Simulation summary

Formula & Symmetry & Functional & Result \\
\hline
SrPdRuO6 & No. 149 & r²SCAN & imaginary part of the interband dielectric function at 3 eV 5.2; imaginary part of the interband dielectric function at 5 eV 3.0 \\
BiIn2WO8 & No. 65 & r²SCAN & real relative permittivity (n² − k²) at 633 nm 4.6; imaginary part of the dielectric function at 633 nm 1.4 \\
NiS2O6F2 & No. 147 & r2SCAN+U+rVV10 & net magnetization 0.2 Bohr magnetons per atom \\
La2Zn2Al & No. 12 & r²SCAN & imaginary part of the interband dielectric function at 3 eV 9.8; imaginary part of the interband dielectric function at 5 eV 6.8 \\
Sr2FeIr & No. 160 & r2SCAN+rVV10 & number of electrons in occupied 3d states per Fe atom 6.7; mean energy of the filled iron 3d states measured from the Fermi level -3.02 eV; number of electrons in occupied 5d states per Ir atom 8.5; mean energy of the filled iridium 5d states measured from the Fermi level -2.59 eV \\
ordered Hg0.5Cd0.5Te & No. 122 & r2SCAN + SOC & energy separation of the spin-split valence bands 4 meV; magnitude of the conduction-band spin splitting 0.00 meV; spin-splitting parameter α of the conduction band 0.30 eV Å \\
BaPtAgIn & R3m & r²SCAN & electric field gradient Vzz at Ba -11.4 ×10²¹ V/m²; Ba-site field-gradient asymmetry parameter 0.00; magnitude of CQ(Ba) 65.0 MHz; highest pure quadrupole resonance frequency of barium 32.5 MHz; electric field gradient Vzz at Ag 13.8 ×10²¹ V/m²; Ag-site field-gradient asymmetry parameter 0.00 \\
TaFe4 & I4/m & r²SCAN & Ta 5d partial density of states at the Fermi level per eV per Ta atom 0.51; Fe 3d partial density of states at the Fermi level per eV per Fe atom 0.45 \\
GdRu4B4 & No. 142 & r²SCAN & number of electrons in occupied 5d states per Gd atom 2.0; mean energy of the filled gadolinium 5d states measured from the Fermi level -3.00 eV; number of electrons in occupied 4f states per Gd atom 7.1; mean energy of the filled gadolinium 4f states measured from the Fermi level -4.35 eV; number of electrons in occupied 4d states per Ru atom 7.2; mean energy of the filled ruthenium 4d states measured from the Fermi level -2.80 eV \\
Cs2OsCl5F & No. 107 & r2SCAN+rVV10 & ab-plane effective electron mass 26 m₀ \\
Hf2CuB2 & No. 65 & r²SCAN & ⟨V_Bader⟩(Hf) 12.9 Å^3; ⟨V_Bader⟩(Cu) 16.6 Å^3; ⟨V_Bader⟩(B) 10.4 Å^3 \\
K4W2O6S2·3H2O & No. 15 & r²SCAN & bulk modulus K 23 GPa \\
BiMg2VO6 & No. 62 & r²SCAN & avg. Bader charge (Bi) 1.90 e; avg. Bader charge (Mg) 1.76 e; avg. Bader charge (V) 2.27 e; avg. Bader charge (O) -1.28 e \\
Ca2Bi10O17 & No. 1 & r2SCAN+rVV10 shifted to the HSE06 gap & photon energy at which the direct absorption coefficient reaches 1 μm⁻¹ 3.51 eV; theoretical blueshift of the absorption onset from the bandgap 0.04 eV; photon energy at which the direct absorption coefficient reaches 10 μm⁻¹ 3.83 eV; direct absorption coefficient at 589 nm 0.00 per μm; theoretical maximum power conversion efficiency of a 0.5 μm thick solar cell from direct absorption 1.2 % \\
Rb3CaNp2O9 & No. 156 & r2SCAN+U & avg. Bader charge (Rb) 0.85 e; avg. Bader charge (Ca) 1.62 e; avg. Bader charge (Np) 2.86 e; avg. Bader charge (O) -1.10 e \\
RaSiN2 & No. 64 & r²SCAN & ⟨V_Bader⟩(Ra) 26.9 Å^3; ⟨V_Bader⟩(Si) 3.3 Å^3; ⟨V_Bader⟩(N) 17.2 Å^3 \\
Ti3Mn2 & No. 123 & r²SCAN & CIELAB lightness L* 74; CIELAB red-green coordinate a* 1; b* -2; C* value in CIELAB color space 2 \\
KAgClF & No. 186 & r2SCAN+rVV10 & enthalpy of formation -1.7 eV per atom \\
Zr2N2S & No. 164 & r²SCAN & Pugh's ductility index (B/G) 1.98; longitudinal wave velocity 7.15 km s⁻¹; transverse sound velocity 3.92 km s⁻¹; Debye-averaged speed of sound 4.37 km s⁻¹; ΘD 533 K; minimum lattice contribution to the thermal conductivity 1.4 W m⁻¹ K⁻¹ \\
Zr3Zn5 & Cmcm & r²SCAN & plasma frequency 2.97 eV; square root of the mean-square Fermi velocity 3.13 ×10⁵ m/s; ρλ 18.4 ×10⁻¹⁶ Ω m²; minimum plasma frequency 2.88 eV; largest intraband plasma frequency 3.04 eV; ρ0λ along the best axis 17.4 ×10⁻¹⁶ Ω m² \\
Mg2Au3 & No. 43 & r²SCAN & Au 5d partial density of states at the Fermi level per eV per Au atom 0.053 \\
Zr6PtIn2 & No. 189 & r²SCAN & relative change in magnetic moment per unit volumetric strain, (dM/M)/(dV/V) 8.28; inverse volume compressibility 106 GPa \\
La2YRh2 & No. 127 & r²SCAN & enthalpy of formation -0.6 eV per atom \\
TiRhGa2 & No. 63 & r²SCAN & mean imaginary part of the interband dielectric function from 800 to 2500 nm 33 \\